Si₅Sn (P3m1); HSE06 hybrid DFT; lowest optical phonon at the zone centre (negative if imaginary): 72.72 cm⁻¹